a-In–Ga–Zn–O with cation ratio In:Ga:Zn = 2:1:3, O atom (bonded to 4 Zn; 3.77 Å from the defect) at interstitial H (charge +1; as a hydroxyl; nearest metals Zn at 2.5 Å, Zn at 2.5 Å, Zn at 2.6 Å, In at 2.7 Å and In at 3.2 Å)
functional: r²SCAN
remark: such values missed their lab check; a learned potential made the glass; includes a lasting rearrangement of the glass
¹⁷O quadrupolar coupling constant C_Q: 1.36 MHz
quadrupole asymmetry parameter η: 0.71

amorphous In-Zn-O with In:Zn = 1:1, O atom (bonded to 3 In; 3.22 Å from the defect) at an O vacancy holding one H (charge +1; as H on metal; the missing O was bonded to 3 In and 1 Zn; nearest metals Zn at 1.8 Å, In at 2.2 Å, In at 2.3 Å, In at 2.8 Å and In at 2.9 Å)
functional: r²SCAN
remark: such values missed their lab check; a learned potential made the glass
¹⁷O quadrupolar coupling constant C_Q: 4.41 MHz
quadrupole asymmetry parameter η: 0.25

amorphous In-Ga-O with In:Ga = 1:2, O atom (bonded to 1 In and 2 Ga at 1.84 to 2.11 Å), pristine structure from quench run 5
functional: LAK on r2SCAN geometries
remark: such values missed their lab check; a learned potential made the glass
¹⁷O quadrupolar coupling constant C_Q: 4.06 MHz

amorphous In-Ga-Zn oxide (In:Ga:Zn = 2:1:1), O atom (bonded to 2 In and 2 Zn; 3.09 Å from the defect) at an O vacancy holding one H (charge -1; as H on metal; the missing O was bonded to 2 In and 1 Ga; nearest metals In at 2.0 Å, In at 2.1 Å, Ga at 2.1 Å, Zn at 2.7 Å and Zn at 3.2 Å)
functional: HSE06 on r2SCAN geometries
remark: such values missed their lab check; a learned potential made the glass; it may ionize in a larger cell; metals trap two of the electrons, and in HSE06 such forms are almost never as stable as charge +1; the sign means little, as η is near 1
¹⁷O quadrupolar coupling constant C_Q: -1.31 MHz

amorphous In2O3 (a-In2O3), O atom (bonded to 3 In at 2.05 to 2.10 Å), pristine structure from quench run 5
functional: LAK on r2SCAN geometries
remark: such values missed their lab check; a learned potential made the glass; the sign means little, as η is near 1
¹⁷O quadrupolar coupling constant C_Q: -2.99 MHz

a-In–Ga–Zn–O with cation ratio In:Ga:Zn = 2:3:1, O atom (bonded to 1 In and 2 Ga at 1.88 to 2.13 Å), pristine structure from quench run 5
functional: r2SCAN with semicore states
remark: such values missed their lab check; a learned potential made the glass
¹⁷O quadrupolar coupling constant C_Q: 5.95 MHz

amorphous Ga-Zn-O with Ga:Zn = 1:1, O atom (bonded to 3 Ga; 3.50 Å from the defect) at interstitial H (charge -1; as a hydroxyl; nearest metals Ga at 2.5 Å, Ga at 2.6 Å, Zn at 2.6 Å, Zn at 2.9 Å and Zn at 3.4 Å)
functional: r²SCAN
remark: such values missed their lab check; a learned potential made the glass; metals trap two of the electrons; includes a lasting rearrangement of the glass
¹⁷O quadrupolar coupling constant C_Q: 6.12 MHz
quadrupole asymmetry parameter η: 0.36

amorphous InGaZnO4, O atom (bonded to 2 In and 1 Ga; 2.96 Å from the defect) at an O vacancy with one H 3.5 Å away (charge -1; as H on metal; the missing O was bonded to 3 In and 1 Zn; the metals nearest to the vacant site are Zn at 1.5 Å, Zn at 1.7 Å, Zn at 1.8 Å, Zn at 2.4 Å and Zn at 3.2 Å)
functional: HSE06 on r2SCAN geometries
remark: such values missed their lab check; a learned potential made the glass; metals trap two of the electrons, and in HSE06 such forms are almost never as stable as charge +1; includes a lasting rearrangement of the glass
¹⁷O quadrupolar coupling constant C_Q: 3.43 MHz

amorphous Ga2O3 (a-Ga2O3), O atom (bonded to 3 Ga at 1.87 to 2.05 Å), pristine structure from quench run 5
functional: LAK on r2SCAN geometries
remark: such values missed their lab check; a learned potential made the glass
¹⁷O quadrupolar coupling constant C_Q: -4.03 MHz

amorphous Ga-Zn oxide (Ga:Zn = 1:2), O atom (bonded to 1 Ga and 2 Zn; 3.60 Å from the defect) at an O vacancy holding two H (charge +2; as one H on metal and a hydroxyl; the missing O was bonded to 2 Ga and 1 Zn; nearest metals Ga at 1.9 Å, Ga at 1.9 Å, Ga at 2.9 Å, Zn at 3.0 Å and Zn at 3.3 Å)
functional: r²SCAN
remark: such values missed their lab check; a learned potential made the glass
¹⁷O quadrupolar coupling constant C_Q: 4.44 MHz
quadrupole asymmetry parameter η: 0.48

amorphous In-Ga-O with In:Ga = 2:1, O atom (bonded to 2 In and 2 Ga; 2.81 Å from the defect) at an O vacancy holding one H (charge -1; as H on metal; the missing O was bonded to 2 In and 2 Ga; nearest metals In at 1.6 Å, In at 2.0 Å, Ga at 2.2 Å, Ga at 3.0 Å and Ga at 3.3 Å)
functional: r²SCAN
remark: such values missed their lab check; a learned potential made the glass; it may ionize in a larger cell; metals trap two of the electrons, and in HSE06 such forms are almost never as stable as charge +1; includes a lasting rearrangement of the glass
¹⁷O quadrupolar coupling constant C_Q: 2.07 MHz
quadrupole asymmetry parameter η: 0.83

amorphous Ga-Zn oxide (Ga:Zn = 2:1), O atom (bonded to 2 Ga and 1 Zn; 3.28 Å from the defect) at interstitial H (charge -1; as a hydroxyl; nearest metals Ga at 2.3 Å, Zn at 2.4 Å, Ga at 2.5 Å, Ga at 2.5 Å and Zn at 2.7 Å)
functional: r²SCAN
remark: such values missed their lab check; a learned potential made the glass; metals trap two of the electrons; includes a lasting rearrangement of the glass
¹⁷O quadrupolar coupling constant C_Q: 5.85 MHz
quadrupole asymmetry parameter η: 0.36

amorphous In-Ga-O with In:Ga = 1:1, O atom (bonded to 2 In and 2 Ga; to 1 In and 2 Ga without the defect; 3.56 Å from the defect) at an O vacancy holding one H (charge -1; as H on metal; the missing O was bonded to 3 In and 1 Ga; nearest metals Ga at 1.9 Å, In at 2.4 Å, In at 2.6 Å, In at 2.7 Å and In at 3.1 Å)
functional: r²SCAN
remark: such values missed their lab check; a learned potential made the glass; it may ionize in a larger cell; metals trap two of the electrons, and in HSE06 such forms are almost never as stable as charge +1; includes a lasting rearrangement of the glass
¹⁷O quadrupolar coupling constant C_Q: -3.88 MHz
quadrupole asymmetry parameter η: 0.49

a-In–Ga–Zn–O with cation ratio In:Ga:Zn = 1:4:1, O atom (bonded to 1 In, 2 Ga and 1 Zn; 3.61 Å from the defect) at an O vacancy (charge 0; the missing O was bonded to 2 Ga and 1 Zn; nearest metals Ga at 1.5 Å, Ga at 1.6 Å, Zn at 2.7 Å, Ga at 3.0 Å and Ga at 3.5 Å)
functional: r²SCAN
remark: such values missed their lab check; a learned potential made the glass
¹⁷O quadrupolar coupling constant C_Q: 4.76 MHz
quadrupole asymmetry parameter η: 0.82

amorphous Ga-Zn-O with Ga:Zn = 5:1, O atom (bonded to 3 Ga; 3.39 Å from the defect) at an O vacancy holding one H (charge -1; as H on metal; the missing O was bonded to 2 Ga and 1 Zn; nearest metals Ga at 1.6 Å, Ga at 1.6 Å, Zn at 2.3 Å, Ga at 2.9 Å and Ga at 3.1 Å)
functional: r²SCAN
remark: such values missed their lab check; a learned potential made the glass; metals trap two of the electrons
¹⁷O quadrupolar coupling constant C_Q: 4.38 MHz
quadrupole asymmetry parameter η: 0.75

a-In–Ga–Zn–O with cation ratio In:Ga:Zn = 3:2:1, O atom (bonded to 1 In, 1 Ga and 1 Zn at 1.82 to 2.07 Å), pristine structure from quench run 7
functional: LAK on r2SCAN geometries
remark: such values missed their lab check; a learned potential made the glass
¹⁷O quadrupolar coupling constant C_Q: 5.63 MHz

amorphous In-Zn-O with In:Zn = 5:1, O atom (bonded to 3 In and 1 Zn; 2.91 Å from the defect) at an O vacancy holding one H (charge -1; as H on metal; the missing O was bonded to 4 In; nearest metals In at 1.7 Å, In at 2.4 Å, In at 2.4 Å, In at 2.8 Å and Zn at 3.4 Å)
functional: HSE06 on r2SCAN geometries
remark: such values missed their lab check; a learned potential made the glass; metals trap two of the electrons, and in HSE06 such forms are almost never as stable as charge +1
¹⁷O quadrupolar coupling constant C_Q: -2.34 MHz

amorphous In-Zn-O with In:Zn = 1:2, O atom (bonded to 2 In and 2 Zn at 2.01 to 2.34 Å), pristine structure from quench run 5
functional: r2SCAN with semicore states
remark: such values missed their lab check; a learned potential made the glass
¹⁷O quadrupolar coupling constant C_Q: -3.75 MHz

a-In–Ga–Zn–O with cation ratio In:Ga:Zn = 5:1:6, O atom (bonded to 2 In and 2 Zn at 1.94 to 2.15 Å), pristine structure from quench run 6
functional: r2SCAN with semicore states
remark: such values missed their lab check; a learned potential made the glass
¹⁷O quadrupolar coupling constant C_Q: -3.26 MHz

amorphous In-Zn-O with In:Zn = 2:1, O atom (bonded to 2 In and 2 Zn; 3.34 Å from the defect) at interstitial H (charge -1; as H on metal; nearest metals Zn at 1.7 Å, In at 1.9 Å, Zn at 2.8 Å, Zn at 3.0 Å and Zn at 3.4 Å)
functional: HSE06 on r2SCAN geometries
remark: such values missed their lab check; a learned potential made the glass; usually not the lowest form at this charge; includes a lasting rearrangement of the glass
¹⁷O quadrupolar coupling constant C_Q: 4.96 MHz

amorphous In-Ga-Zn oxide (In:Ga:Zn = 1:3:2), O atom (bonded to 2 Ga and 1 Zn at 1.85 to 1.94 Å), defect-free, quenched sample 8
functional: LAK on r2SCAN geometries
remark: such values missed their lab check; a learned potential made the glass
¹⁷O quadrupolar coupling constant C_Q: 2.63 MHz

amorphous In-Ga-Zn oxide (In:Ga:Zn = 4:1:1), O atom (bonded to 3 In; to 4 In without the defect; 2.35 Å from the defect) at an O vacancy (charge +2; the missing O was bonded to 4 In; nearest metals In at 2.0 Å, In at 2.6 Å, In at 2.6 Å, In at 2.7 Å and In at 3.6 Å)
functional: LAK on r2SCAN geometries
remark: such values missed their lab check; a learned potential made the glass; includes a lasting rearrangement of the glass
¹⁷O quadrupolar coupling constant C_Q: 2.60 MHz

a-In–Ga–Zn–O with cation ratio In:Ga:Zn = 1:1:2, O atom (bonded to 2 In and 2 Zn at 1.97 to 2.29 Å), pristine structure from quench run 8
functional: LAK on r2SCAN geometries
remark: such values missed their lab check; a learned potential made the glass; the sign means little, as η is near 1
¹⁷O quadrupolar coupling constant C_Q: 1.42 MHz

amorphous In-Zn-O with In:Zn = 1:3, O atom (bonded to 2 In and 1 Zn; 2.64 Å from the defect) at an O vacancy (charge +2; the missing O was bonded to 1 In and 3 Zn; nearest metals Zn at 2.2 Å, Zn at 2.2 Å, In at 2.6 Å, Zn at 2.6 Å and Zn at 3.5 Å)
functional: HSE06 on r2SCAN geometries
remark: such values missed their lab check; a learned potential made the glass
¹⁷O quadrupolar coupling constant C_Q: -4.47 MHz

amorphous Ga-Zn oxide (Ga:Zn = 1:5), O atom (bonded to 4 Zn at 1.93 to 2.10 Å), defect-free, quenched sample 3
functional: LAK on r2SCAN geometries
remark: such values missed their lab check; a learned potential made the glass
¹⁷O quadrupolar coupling constant C_Q: -2.23 MHz

a-In–Ga–Zn–O with cation ratio In:Ga:Zn = 1:3:6, O atom (bonded to 1 In, 1 Ga and 1 Zn; 2.86 Å from the defect) at an O vacancy holding one H (charge -1; as H on metal; the missing O was bonded to 4 Zn; nearest metals Zn at 1.6 Å, Zn at 1.8 Å, Zn at 1.8 Å, Zn at 2.3 Å and Zn at 3.1 Å)
functional: LAK on r2SCAN geometries
remark: such values missed their lab check; a learned potential made the glass; metals trap two of the electrons, and in HSE06 such forms are almost never as stable as charge +1
¹⁷O quadrupolar coupling constant C_Q: 5.13 MHz

a-In–Ga–Zn–O with cation ratio In:Ga:Zn = 5:1:3, O atom (bonded to 4 In; 3.45 Å from the defect) at an O vacancy with one H 2.4 Å away (charge -1; as H on metal; the missing O was bonded to 2 In, 1 Ga and 1 Zn; the metals nearest to the vacant site are In at 1.5 Å, In at 1.8 Å, Zn at 2.6 Å, Ga at 2.9 Å and Zn at 3.7 Å)
functional: r²SCAN
remark: such values missed their lab check; a learned potential made the glass; it may ionize in a larger cell; metals trap two of the electrons, and in HSE06 such forms are almost never as stable as charge +1
¹⁷O quadrupolar coupling constant C_Q: -1.13 MHz
quadrupole asymmetry parameter η: 0.11

amorphous In-Zn-O with In:Zn = 1:5, O atom (bonded to 4 Zn; 3.17 Å from the defect) at an O vacancy holding two H (charge +2; as one H on metal and a hydroxyl; the missing O was bonded to 4 Zn; nearest metals Zn at 1.9 Å, Zn at 2.0 Å, Zn at 2.2 Å, Zn at 2.4 Å and Zn at 2.7 Å)
functional: HSE06 on r2SCAN geometries
remark: such values missed their lab check; a learned potential made the glass
¹⁷O quadrupolar coupling constant C_Q: 3.25 MHz

amorphous In-Ga-O with In:Ga = 3:1, O atom (bonded to 4 In; 3.41 Å from the defect) at an O vacancy with one H 2.6 Å away (charge -1; as H on metal; the missing O was bonded to 3 In; the metals nearest to the vacant site are In at 1.6 Å, In at 2.2 Å, In at 2.5 Å, In at 2.8 Å and Ga at 3.0 Å)
functional: HSE06 on r2SCAN geometries
remark: such values missed their lab check; a learned potential made the glass; it may ionize in a larger cell; metals trap two of the electrons, and in HSE06 such forms are almost never as stable as charge +1
¹⁷O quadrupolar coupling constant C_Q: -1.64 MHz

amorphous In-Ga-Zn oxide (In:Ga:Zn = 1:1:4), O atom (bonded to 1 Ga and 2 Zn; 3.01 Å from the defect) at an O vacancy holding one H (charge +1; as H on metal; the missing O was bonded to 1 In and 2 Zn; nearest metals Zn at 1.7 Å, Zn at 1.7 Å, Zn at 2.8 Å, In at 3.0 Å and In at 3.3 Å)
functional: r²SCAN
remark: such values missed their lab check; a learned potential made the glass; includes a lasting rearrangement of the glass
¹⁷O quadrupolar coupling constant C_Q: 4.67 MHz
quadrupole asymmetry parameter η: 0.36